DFT results

Compound, Symmetry, Theory, Remark, Maximum zone-center phonon frequency (no LO-TO splitting) [1/cm]
KNa2PO4, P21/c, r2SCAN meta-GGA, without LO-TO splitting, 1086